Calculated properties

optB86b-vdW gives hexagonal Nb3Hf3GeSi2 (P-62m) (on the lattice of Zr3Hf3GeSi2) a DOS near EF (about ±0.2 eV) of 0.533 states/eV per atom. MS2 predicts that tetragonal Hf4ZrRh (P4/mmm) (-0.5% uniaxial strain along [001]) has a calculated energy gap of 0.00 eV. GAM gives monoclinic Fe5CoNi (Cm) (-3% biaxial strain in the (100) plane) a volume per atom of 11.6 A^3/atom. r2SCAN gives tetragonal Ca3Sn2O7 (I4/mmm) (on the lattice of Ca3V2O7) a mean nearest-neighbour (NN) spacing of 2.003 Å and an average distance from the Sn site to its 6 nearest neighbors of 1.912 Å.